{"compound": "CoGa2O4", "space_group": "Fd-3m", "method": "r²SCAN+U", "net moment [μB/atom]": 0.0}
{"compound": "monoclinic NaOH", "space_group": "Cm, monoclinic", "method": "r²SCAN+rVV10", "net moment [μB/atom]": 0.0}
{"compound": "rhombohedral VSiO3", "space_group": "R-3, rhombohedral", "method": "DFT (r2SCAN)", "net moment [μB/atom]": 0.0}
{"compound": "rhombohedral VPS3", "space_group": "R-3, rhombohedral", "method": "r²SCAN+rVV10", "net moment [μB/atom]": 0.0}
{"compound": "Nb4Pd5Sn5", "space_group": "I-4", "method": "DFT (r2SCAN)", "net moment [μB/atom]": 0.0}
{"compound": "tetragonal PdNiF4", "space_group": "I-4m2, tetragonal", "method": "r²SCAN+U", "net moment [μB/atom]": 0.0}
{"compound": "rhombohedral Co3VTa2", "space_group": "R-3m, rhombohedral", "method": "DFT (PBE)", "net moment [μB/atom]": 0.0}
{"compound": "orthorhombic OsKCs2O6", "space_group": "Imm2, orthorhombic", "method": "DFT (r2SCAN)", "net moment [μB/atom]": 0.1}
{"compound": "CuZrCl6", "space_group": "C2", "method": "r²SCAN+rVV10", "net moment [μB/atom]": 0.0}
{"compound": "orthorhombic NaB2H7", "space_group": "P21212, orthorhombic", "method": "DFT (r2SCAN)", "net moment [μB/atom]": 0.0}
{"compound": "fluoborite (Mg3BO3F3)", "method": "DFT (r2SCAN)", "net moment [μB/atom]": 0.0}
{"compound": "tetragonal BeMoTi4Te2", "space_group": "I4/mcm, tetragonal", "method": "DFT (r2SCAN)", "net moment [μB/atom]": 0.0}
{"compound": "RbAuTe", "space_group": "P63/mmc", "method": "DFT (PBE)", "net moment [μB/atom]": 0.0}
{"compound": "triclinic GaK4F5", "space_group": "P1, triclinic", "method": "r²SCAN+rVV10", "net moment [μB/atom]": 0.0}
{"compound": "hexagonal Ba7BrClF12", "space_group": "P-6, hexagonal", "method": "DFT (r2SCAN)", "net moment [μB/atom]": 0.0}
{"compound": "orthorhombic Bi2La", "space_group": "Cmcm, orthorhombic", "method": "r²SCAN+rVV10", "net moment [μB/atom]": 0.0}
{"compound": "YHTe", "space_group": "P63/mmc", "method": "DFT (PBE)", "net moment [μB/atom]": 0.0}
{"compound": "orthorhombic Co2O3", "space_group": "Fddd, orthorhombic", "method": "r²SCAN+U", "net moment [μB/atom]": 0.0}
{"compound": "tetragonal TiSi2O6", "space_group": "I-42d, tetragonal", "method": "DFT (r2SCAN)", "net moment [μB/atom]": 0.0}
{"compound": "Mg3ZnSe4", "space_group": "P-43m", "method": "r²SCANh", "net moment [μB/atom]": 0.0}
{"compound": "orthorhombic IrSmBa", "space_group": "Pbcm, orthorhombic", "method": "DFT (r2SCAN)", "remark": "4f moments left out", "net moment [μB/atom]": 0.0}
{"compound": "monoclinic P4O8", "space_group": "C2/c, monoclinic", "method": "PBE+D3", "net moment [μB/atom]": 0.0}
{"compound": "monoclinic HgCsSF", "space_group": "C2/m, monoclinic", "method": "hybrid DFT (HSE06)", "net moment [μB/atom]": 0.0}
{"compound": "Ba2CoRuO6", "space_group": "P63mc", "method": "DFT (r2SCAN)", "net moment [μB/atom]": 0.0}
{"compound": "K2CuN", "space_group": "Pnma", "method": "hybrid DFT (HSE06)", "net moment [μB/atom]": 0.0}
{"compound": "orthorhombic InAuP2", "space_group": "C2221, orthorhombic", "method": "r²SCAN+rVV10", "net moment [μB/atom]": 0.0}
{"compound": "monoclinic TcCoLa2O6", "space_group": "P21/c, monoclinic", "method": "r²SCAN+U", "net moment [μB/atom]": 0.0}
{"compound": "tetragonal SnCoNaO4", "space_group": "P4122, tetragonal", "method": "DFT (r2SCAN)", "net moment [μB/atom]": 0.0}
{"compound": "hexagonal Li2Na", "space_group": "P6/mmm, hexagonal", "method": "DFT (PBE)", "net moment [μB/atom]": 0.0}
{"compound": "monoclinic TiCaLi2O4", "space_group": "Pc, monoclinic", "method": "r²SCAN+U", "net moment [μB/atom]": 0.0}
{"compound": "tetragonal PbPtBaF", "space_group": "P4/nmm, tetragonal", "method": "DFT (r2SCAN)", "net moment [μB/atom]": 0.0}
{"compound": "TiCrBeB3", "space_group": "Pbam", "method": "DFT (r2SCAN)", "remark": "the magnetic order is undecided", "net moment [μB/atom]": 0.2}